DFT results

Crystal  Space group  Case  Theory  Remark  Result
monoclinic HfO2  P21/c  Al on Hf's site next to W on Hf's site, charge +1, atom: W with 7 O at 1.88 to 2.28 Å, part of the defect  DFT-r2SCAN  -  net Bader charge on W in the ground state 3.04 e
low quartz (SiO2)  -  technetium-for-silicon substitution, charge +1, spin 1, about C2 symmetry, nucleus: Tc with 4 O at 1.80 Å, part of the defect and with the most spin  r²SCAN on HSE06 geometries  transition-metal guests' couplings missed their lab check; the orbital term is left out, and may be large  ⁹⁹Tc dipolar hyperfine constant b (A∥ = a + 2b) -7.28 MHz